Computed values

We ran r2SCAN on BaH2TeO2F4 (Pmn2_1, orthorhombic) and found that its hydrostatic piezoelectric coefficient is 2.6 pC/N, its least principal strain coefficient in a field along the polar axis is -3.6 pC/N, its largest piezoelectric shear coefficient is 25.3 pC/N and its largest coupling of a shear thickness vibration is 4.2 %.
We ran HSE06 on TiCs2OF4 (P4/nmm, tetragonal) and found that its calculated band gap is 6.06 eV.
We ran HSE06 on TcBa2LiO6 (Fm-3m, cubic) and found that its calculated band gap is 2.25 eV.
When SrIrN (P4/mmm) is calculated with r2SCAN, the least plasma energy over polarisations is 1.62 eV, the share of sunlight that a flat surface absorbs is 46 %, the plasmonic quality −ε1/ε2 at 633 nm is 0.54, the reflectance at 633 nm is 53 % and the transmittance of daylight through a film 10 nm thick is 54 %.